Calculated properties

LaF3 (0001) surface, reaction La(acac)* + 2 F* → La vacancy + LaF2(acac)(g) at a top La atom (originally bonded to 9 F), A = 1.33 nm² per surface cell by rev-vdW-DF2//r2SCAN+rVV10 (remark: not checked against measurements) → desorption energy of the etching product 4.91 eV
ScF3(100), fivefold site, reaction ScCl3* → Sc vacancy + ScCl3(g) at a top Sc atom (originally bonded to 5 F), A = 1.62 nm² per surface cell by ωB97M-V//r2SCAN+rVV10 (remark: not checked against measurements; a state may be metastable; the vacancy's form may be peculiar to r2SCAN+rVV10) → desorption energy of the etching product 5.29 eV
InF3(01-12), reaction In(py)2* + 3 F* → In vacancy + InF3(py)2(g) (py = pyridine) at a top In atom (originally bonded to 6 F), 1.17 nm² cell by r2SCAN+rVV10 (remark: not checked against measurements; a state may be metastable; crowded by its periodic images) → desorption energy of the etching product 4.18 eV
5-fold site of α-AlF3(01-12), reaction AlBr2* + F* → Al vacancy + AlFBr2(g) at a top Al atom (originally bonded to 5 F), A = 1.92 nm² per surface cell by r2SCAN+rVV10 (remark: not checked against measurements; a state may be metastable) → desorption energy of the etching product 4.51 eV
fluorinated α-Al2O3(0001) with 10.2 F/nm², reaction Al(hfac)2* + F* → Al vacancy + AlF(hfac)2(g) at a top Al atom (originally bonded to 3 F and 3 O), on a reconstructed surface, cell area 1.37 nm² by RPBE//r2SCAN+rVV10 (remark: not checked against measurements; a state may be metastable; the starting site has a lower form; the surface has many rebuilt forms, and lower ones may exist) → desorption energy of the etching product 1.16 eV
HfOF2 in amorphous form, reaction HfCl* + 3 F* → Hf vacancy + HfF3Cl(g) at a top Hf atom (originally bonded to 6 F), A = 1.39 nm² per surface cell by r2SCAN+rVV10 (remark: not checked against measurements; one site of one small amorphous model) → desorption energy of the etching product 2.87 eV
ZnF2 (110) surface, reaction Zn(hfac)* + F* → Zn vacancy + ZnF(hfac)(g) at a top Zn atom (originally bonded to 5 F), A = 1.65 nm² per surface cell by rev-vdW-DF2//r2SCAN+rVV10 (remark: not checked against measurements) → desorption energy of the etching product 3.00 eV
(100) surface of β-ZrF4, reaction Zr(CO)* + 4 F* → Zr vacancy + ZrF4(CO)(g) at a top Zr atom (originally bonded to 6 F), A = 1.54 nm² per surface cell by r2SCAN+rVV10 (remark: not checked against measurements) → desorption energy of the etching product 3.60 eV